{"formula": "HgMnTe₂", "sg": "No. 160", "xc": "PET-OMat-S (machine-learned potential)", "remark": "not the ground state", "formation energy [eV/atom]": -0.13}
{"formula": "D022 TiAl3", "sg": "I4/mmm", "case": "Ge substituting for Al (site 2 of 2), 1 in 27", "xc": "DFT (PBEsol)", "lattice parameter a [angstrom]": 3.816, "length of lattice vector c [angstrom]": 8.548, "average distance from the impurity site to the 12 nearest atoms [angstrom]": 2.818, "change in average atomic volume [%]": -0.288}
{"formula": "1T-HfSe₂", "sg": "No. 164", "case": "isolated sheet, 2 layers thick", "xc": "DFT (PBEsol)", "directionally averaged hole effective mass (harmonic mean) [m0]": 0.173}
{"formula": "K₂BrI(110) surface", "sg": "No. 123", "case": "d_slab = 8.9 Å", "xc": "PBE+rVV10L", "valence band maximum below the vacuum level [eV]": 5.21}
{"formula": "Heusler LiAg2Sn", "sg": "Fm-3m", "case": "(110) surface, 4.6 Å film", "xc": "DFT (PBE)", "remark": "doubtful: it includes the strain energy of another functional's geometry", "surface energy γ [J/m^2]": 0.57}
{"formula": "Cd₂NF(112̄0) surface", "sg": "No. 166", "case": "d_slab = 3.5 Å", "xc": "DFT (PBEsol)", "N(E) within ~0.2 eV of EF [states/eV per atom]": 0.347}
{"formula": "Te5Se7", "sg": "P1", "case": "neutral Te vacancy (site 2 of 5), 36-atom cell, Se-rich", "xc": "PET-OMat-S (machine-learned potential)", "remark": "doubtful: it relaxed to a cell whose proportions differ from the given one's by over 8%", "ΔEf [eV]": 0.64}
{"formula": "Ta₂GaScO₈", "sg": "No. 8", "xc": "DFT (PBE)", "density ρ [g/cm3]": 6.376, "mean NN distance [angstrom]": 1.911, "lattice parameter a [angstrom]": 15.99, "unit cell dimension b [angstrom]": 3.736, "length of lattice vector c [angstrom]": 5.292, "lattice parameter β (conventional cell) [°]": 95.06}